Simulation summary

crystal, theory, remark, segregation energy from the same defect in bulk IrAl (negative if bound) [eV]
substitutional Cu–V_Al pair diffusion along the Σ3 (112)[11̄0] symmetric tilt grain boundary in CsCl-type IrAl, GGA-PBEsol, not checked against measurements, 0.49